DFT results

atomic oxygen on a +0.7% strained Sc(0001) surface / PET-MAD (a learned potential) / Ead of O at 1/4 ML coverage -7.58 eV / adsorption energy E_ads of the O added between 1/4 and 1/2 ML -7.21 eV / oxygen adsorption energy for the coverage step from 1/2 to 1 ML -7.21 eV / ν⊥(O) at 1/4 ML 396 1/cm